[r²SCAN+U] MnGaNbO6 (P42nm): mean Mn spin moment together with the spin it induces in its surroundings = 3 μB
[r2SCAN] FeAl2S4 (I-4): mean Fe spin moment together with the spin it induces in its surroundings = 4 μB
[r2SCAN] Y4ScAl2 (R-3m): mean Sc spin moment together with the spin it induces in its surroundings = 1 μB
[r2SCAN] strontium cobalt niobium oxide Sr3Co2NbO9 (C2, #5): mean Co spin moment together with the spin it induces in its surroundings = 3.32 μB
[r2SCAN] lithium chromium titanium oxide Li3Cr3TiO8 (R-3m, #166): mean Cr spin moment together with the spin it induces in its surroundings = 2.93 μB
[r2SCAN] RuOF2 (P21/c, #14): mean Ru spin moment together with the spin it induces in its surroundings = 1.1 μB
[r²SCAN+U+rVV10] cesium potassium cobalt bromide CsKCo2Br8 (P-1, #2): mean Co spin moment together with the spin it induces in its surroundings = 4 μB
[r2SCAN] potassium cobalt titanium sulfide KCoTiS3 (P21/m, #11): mean Co spin moment together with the spin it induces in its surroundings = 2 μB